Al2Cs2P2S (C2/m) ((001) biaxial strain, ε = -1%) was studied in HSE (remark: without LO-TO splitting), where its top optical phonon equals 448 cm⁻¹. β-PbO (Pbcm) (-1% biaxial strain in the (100) plane) was studied in rVV10, where its energy relative to the unstrained cell equals 1.197 meV/atom and its mean in-plane stress, positive in tension equals -0.980 GPa.